{"compound": "SnTeS4", "space_group": "C2/m", "system": "sheet, 3 layers", "method": "SG4", "calculated bandgap energy [eV]": 0.69}
{"compound": "(100) TiPd5Cu2 surface", "space_group": "I4/mmm, #139", "system": "7.9 Å thick film", "method": "DFT-PBEsol", "calculated bandgap energy [eV]": 0.00}
{"compound": "InAlSeS", "space_group": "Cm, #8", "method": "DFT-HSE06", "calculated bandgap energy [eV]": 0.00}
{"compound": "Tl2AlF5", "space_group": "I4mm, #107", "method": "DFT-HSE06", "calculated bandgap energy [eV]": 5.62}
{"compound": "(010) Pt2GeBi surface", "space_group": "Pbcm, #57", "system": "10.9 Å thick film", "method": "DFT-HSE06", "calculated bandgap energy [eV]": 0.00}
{"compound": "MoCuRu3Ni3", "space_group": "Pmm2, #25", "method": "DFT-PBEsol", "calculated bandgap energy [eV]": 0.00}
{"compound": "YHI2", "space_group": "R3m, #160", "method": "DFT (LDA)", "calculated bandgap energy [eV]": 2.56}
{"compound": "(100) Pb3Sn2SSe4 surface", "space_group": "I4/mmm, #139", "system": "8.5 Å thick film", "method": "optB88-vdW", "calculated bandgap energy [eV]": 0.92}